crystal; space group; system; theory; lowest barrier to carrier injection from silicon with the HSE06 hybrid functional [eV]; HSE06 conduction-band discontinuity Ec − Ec(Si) [eV]; energy barrier for hole transfer from silicon calculated with the HSE06 hybrid functional [eV]
CdBr2; R-3m; (0001) surface; band alignment (HSE06, as a correction to r2SCAN+rVV10); 0.42; 0.42; 2.51